We ran RPBE + transition-state theory with r2SCAN vibrations on the Si surface vacancy on C11b MoSi₂(110) with Mo/Si termination (non-reconstructed surface) (remark: the same calculation in r2SCAN missed its lab check on pure metals' adatoms; this ideal face wouldn't be stable in equilibrium) and found that its log₁₀(D⊥ / cm² s⁻¹) of the defect at 300 °C, perpendicular to [1̄10] is -7.3.